Within r2SCAN+rVV10, fluorinated monoclinic ZrO2(001), with 7.5 bridging F per nm² (lateral cell area of 1.07 nm²) is found to have a valence band maximum of the slab's upper half relative to vacuum of -8.15 eV and a conduction band minimum of the slab's upper half relative to vacuum of -3.70 eV.
Within r2SCAN+rVV10, rearranged fluorinated wurtzite ZnO(10-10) with surface F, after HF adsorption to a coverage of 4.5 nm⁻² (lateral cell area of 1.34 nm²) (remark: a rebuilt layer, which a real surface needn't reach) is found to have a valence band maximum of the slab's upper half relative to vacuum of -7.17 eV and a conduction band minimum of the slab's upper half relative to vacuum of -5.15 eV.
F-exchanged Si(111):H (one H per top Si atom) with 7.8 H per nm² converted to F (lateral cell area of 1.15 nm²) was studied in HSE06//r2SCAN+rVV10 (remark: r2SCAN+rVV10 missed its lab check on level shifts), where its valence band maximum of the slab's upper half relative to vacuum equals -7.07 eV and its conduction band minimum of the slab's upper half relative to vacuum equals -5.47 eV.
4H-SiC(0001) with 6.1 F atoms/nm² in place of OH in an initial monolayer of one OH per surface Si (lateral cell area of 0.98 nm²) was studied in HSE06//r2SCAN+rVV10 (remark: on the hexagonally stacked one of this polytype's two terraces; r2SCAN+rVV10 missed its lab check on level shifts; the starting surface has a lower form), where its valence band maximum of the slab's upper half relative to vacuum equals -7.35 eV and its conduction band minimum of the slab's upper half relative to vacuum equals -3.83 eV.
Within r2SCAN+rVV10, initially clean α-Al2O3(0001) after 1:2 replacement of oxygen by bromine (2.9 O nm⁻² replaced) (lateral cell area of 1.37 nm²) (remark: a rebuilt layer, which a real surface needn't reach) is found to have a valence band maximum of the slab's upper half relative to vacuum of -7.67 eV and a conduction band minimum of the slab's upper half relative to vacuum of -3.91 eV.
hydroxylated cubic bixbyite Y2O3(111) (initial bridging OH density 3.1 nm⁻²) at an adsorbed HF coverage of 0.5 nm⁻² (lateral cell area of 1.94 nm²) was studied in r2SCAN+rVV10, where its valence band maximum of the slab's upper half relative to vacuum equals -5.22 eV and its conduction band minimum of the slab's upper half relative to vacuum equals -1.03 eV.
β-phase Si3N4(0001) with surface densities of 6.0 nm⁻² for fluorine and 6.0 nm⁻² for NH (lateral cell area of 1.50 nm²) was studied in r2SCAN+rVV10, where its valence band maximum of the slab's upper half relative to vacuum equals -6.26 eV and its conduction band minimum of the slab's upper half relative to vacuum equals -0.93 eV.
initially bare InP(110), after adsorbing 0.7 HF per nm² (1.47 nm² cell) was studied in HSE06//r2SCAN+rVV10 (remark: r2SCAN+rVV10 missed its lab check on level shifts), where its valence band maximum of the slab's upper half relative to vacuum equals -5.88 eV and its conduction band minimum of the slab's upper half relative to vacuum equals -4.05 eV.